Simulation summary

Crystal; System; Functional; Result
the reactant complex of the gas-phase ligand exchange MoO2F2 + Al(CH3)3 → MoO2(CH3)F + Al(CH3)2F; singlet; ωB97X-D3(BJ); "d(Al–F) for the bond formed by the reaction 3.50 Å; Mayer bond order of the Al–F bond formed in the reaction 0.00"
transition structure for the gas-phase insertion reaction between AlF₃ and SiH₂ to give Al(SiH₂F)F₂; singlet PES, step 2/2; ωB97X-D3(BJ); "Al–F distance (bond broken in the reaction) 2.08 Å; Mayer bond order of the Al–F bond broken in the reaction 0.33; d(Al–Si) for the bond formed by the reaction 2.33 Å; Mayer bond order of the Al–Si bond formed in the reaction 0.91; d(Si–F) for the bond formed by the reaction 1.74 Å; Mayer bond order of the Si–F bond formed in the reaction 0.72"